Simulation summary

DFT (r2SCAN) run on indium aluminum phosphide In2AlP3 (P3m1, trigonal), Se atom occupying a P lattice site (Se_P) (site 2 of 6), 16.7% Se doping finished: unit-cell parameter a = 4.072 Å, lattice parameter c = 20.80 Å, average distance from the impurity site to the 4 nearest atoms = 2.693 Å, volume change per atom = 4.040 %